Calculated properties

[r²SCAN] Au2Sn (I4/mmm), (101) surface, 17.0 Å film: ⟨dNN⟩ = 2.787 Å, distance between the top and bottom atomic planes of the slab = 15.61 Å, smallest interatomic separation = 2.745 Å